F dopant at the O site of amorphous In-Ga-O with cation ratio In:Ga = 2:1, O site, originally CN = 3 with r(O–Ga) = 1.87, 1.92 Å and r(O–In) = 2.24 Å, E$_C$ − E$_F$ = 0, w.r.t. ½F$_2$ and ½O$_2$
functional: HISS
remark: a learned potential made the glass; not checked against measurements; one site in one model; may include the glass's own relaxation; includes a lasting rearrangement of the glass
formation energy (charge -1): -0.30 eV

SiHI surface species on a Mo$_3$Si(110) slab with silicon termination
functional: rev-vdW-DF2
remark: this method missed its lab check
formation energy (against SiH4(g), HI(g) and H2(g)): -1.93 eV

NH on Si-terminated hexagonal MoSi$_2$(10$\bar{1}$1)
functional: RPBE//rev-vdW-DF2
remark: the same calculation in rev-vdW-DF2 missed its lab check
formation energy (against NH3(g) and H2(g)): -0.18 eV

SiH$_2$Cl adsorbate on the NiSi(111) slab with mixed Ni–Si termination and a pre-existing adlayer of 1.7 CH$_2$CHCH$_2$ units per nm², 1.16 nm² of surface per periodic cell
functional: RPBE//rev-vdW-DF2
remark: the same calculation in rev-vdW-DF2 missed its lab check on clean surfaces
formation energy (against SiH4(g), HCl(g) and H2(g)): -1.15 eV
change in adsorption energy from the clean surface (positive if weaker): 0.03 eV